Task: estimate the PET-OMat-S (machine-learned potential) result for Nb4Pb4C5Ge3 (P3m1) (remark: doubtful: it includes the strain energy of another functional's geometry).
Answer: ΔEf 0.78 eV atom⁻¹

Task: estimate the LAK result for rock-salt NbC (Fm-3m) (remark: doubtful: it includes the strain energy of another functional's geometry).
Answer: ΔEf -0.62 eV atom⁻¹
Experimentally, it has a formation enthalpy of -0.7276 eV/atom (298 K).

Task: estimate the r²SCAN result for Nb2TiHf3N6 (P-3m1).
Answer: ΔEf -1.73 eV atom⁻¹

Q: What does r²SCAN give for rubidium hexafluoroantimonate (R-3)?
A: The ΔEf is -2.79 eV atom⁻¹.

Q: What does MACE-MPA-0 (machine-learned potential) give for SnZr3Ba4O12 (P4/mmm)?
A: The ΔEf is -3.12 eV atom⁻¹.

Q: What does r²SCAN give for Bi2Ba (Cmcm)?
A: The ΔEf is -0.76 eV atom⁻¹.

Task: estimate the DFT-LDA result for InNaBr4 (P3m1).
Answer: ΔEf -1.14 eV atom⁻¹

Q: What does GGA-PBE give for NiErSi3 (Cmmm)?
A: The ΔEf is -0.68 eV atom⁻¹.

Q: What does GGA-PBEsol give for Ta2NbP3 (Amm2)?
A: The ΔEf is -1.05 eV atom⁻¹.

Task: estimate the GGA-PBE result for Mn2Ca2SbAs2 (C2/m).
Answer: ΔEf -0.65 eV atom⁻¹

Task: estimate the SevenNet-l3i5 (machine-learned potential) result for Sr2OF2 (Cmmm).
Answer: ΔEf -3.21 eV atom⁻¹

Task: estimate the MACE-MPA-0 (machine-learned potential) result for Ga3AlPb4Si4H4 (P3m1) (remark: doubtful: it relaxed to a cell whose proportions differ from the given one's by over 8%).
Answer: ΔEf 0.20 eV atom⁻¹

Task: estimate the GGA-PBE result for Ni2RuHf3Ge3 (Amm2).
Answer: ΔEf -0.69 eV atom⁻¹

Task: estimate the SevenNet-l3i5 (machine-learned potential) result for GeHf2N4 (P21/m).
Answer: ΔEf -1.03 eV atom⁻¹

Q: What does GGA-PBEsol give for CdMgAs2O7 (C2)?
A: The ΔEf is -1.59 eV atom⁻¹.

Task: estimate the PET-OMat-S (machine-learned potential) result for Ge2SiN4 (Pm).
Answer: ΔEf -0.44 eV atom⁻¹

Q: What does r²SCAN+rVV10 give for Al2TaTi (P2/m)?
A: The ΔEf is -0.14 eV atom⁻¹.

Q: What does r²SCAN give for Ta3ZrC4 (Pmmm) (remark: doubtful: it includes the strain energy of another functional's geometry)?
A: The ΔEf is -0.82 eV atom⁻¹.

Task: estimate the SevenNet-0 (machine-learned potential) result for MgCaAsI (Pmm2).
Answer: ΔEf -0.94 eV atom⁻¹

Q: What does GGA-PBE give for Na3SI (Pm-3m) (Pm-3m starting model)?
A: The ΔEf is -1.16 eV atom⁻¹.

Q: What does PBEsol+D3 give for AlGa4NP4 (R3m) (remark: doubtful: it includes the strain energy of another functional's geometry)?
A: The ΔEf is -0.42 eV atom⁻¹.

Task: estimate the SevenNet-0 (machine-learned potential) result for HfTaCN (R3m).
Answer: ΔEf -1.16 eV atom⁻¹

Q: What does vdW-DF2 give for CdMg2 (Fm-3m)?
A: The ΔEf is -0.02 eV atom⁻¹.

Q: What does GGA-PBE give for TiSiC2 (P3m1)?
A: The ΔEf is -0.17 eV atom⁻¹.

Task: estimate the DFT-LDA result for NiCoPtSi6 (Imm2) (remark: doubtful: it includes the strain energy of another functional's geometry).
Answer: ΔEf -0.52 eV atom⁻¹

Task: estimate the SevenNet-0 (machine-learned potential) result for GaPtZn2 (F-43m).
Answer: ΔEf -0.30 eV atom⁻¹

Task: estimate the PET-OMat-S (machine-learned potential) result for SnMg3Ge2Si2N8 (P1).
Answer: ΔEf -0.66 eV atom⁻¹

Task: estimate the PW91 result for tantala (Cmmm) (remark: doubtful: it includes the strain energy of another functional's geometry).
Answer: ΔEf -2.88 eV atom⁻¹
Measurements on Ta2O5 (phase not stated) find a formation enthalpy of -2100 kJ/mol (298 K).

Q: What does r²SCAN give for AlGa2In2Sb5 (C2221)?
A: The ΔEf is -0.22 eV atom⁻¹.

Q: What does revPBE give for CoNiB (Fmmm) (remark: doubtful: it includes the strain energy of another functional's geometry)?
A: The ΔEf is -0.24 eV atom⁻¹.

Task: estimate the PBEsol+D3(BJ)-ATM result for cubic perovskite yttrium orthoaluminate.
Answer: ΔEf -3.38 eV atom⁻¹
Measurements on YAlO3 (perovskite, Pnma) find a formation enthalpy of -1813.4 kJ/mol (298 K).

Task: estimate the r²SCAN result for SnFe3C (Pm-3m).
Answer: ΔEf 0.34 eV atom⁻¹